Computed values

Compound & Space group & Case & Theory & Remark & A_iso(⁶⁹Ga) [MHz] & Dipolar hyperfine coupling T(⁶⁹Ga) (A∥ = A_iso + 2T) [MHz] \\
\hline
GaN & - & Zn-Zn pair (Zn_Ga–Zn_Ga), charge 0, spin 1, about Cs symmetry, nucleus: Ga with 4 N at 1.93 to 1.95 Å, 1.93 Å from the atom with the most spin & PBEsol on HSE06 geometries & probably depends on the cell's size; the isotropic part lacks core polarization & -34.6 & -0.33 \\
β-Ga2O3 & C2/m & N on O's site next to interstitial Li, charge +1, spin 1/2, on the O site with 3 Ga at a mean 1.87 Å, about C1 symmetry, nucleus: Ga with 4 O at 1.82 to 1.88 Å, 3.41 Å from the atom with the most spin & PBEsol on HSE06 geometries & the isotropic part lacks core polarization & -9.38 & 0.45 \\
GaAs & - & substitutional Ta on the Ga site, charge 0, spin 1, about Td symmetry, nucleus: Ga with 4 As at 2.45 Å, 8.03 Å from the atom with the most spin, mean of 12 alike & DFT-HSE06 & the isotropic part lacks core polarization & 2.89 & 0.12 \\